DFT-HSE06 run on bismuth niobate [I4₁/a] (remark: doubtful: two programs disagree under PBEsol) finished: heat of formation = -2.18 eV/atom
MACE-MPA-0 (machine-learned potential) run on NaBiZr₂O₆ [C2/m] finished: softest optical mode frequency at q = 0 (negative if unstable) = -36.35 cm^-1
PET-OMAD-S (machine-learned potential) run on In2Al4P3As3 [P3m1] finished: atomic volume = 23.3 Å^3/atom
DFT-PBEsol run on calcium nitride chloride [R-3m] finished: calculated direct band gap = 2.240 eV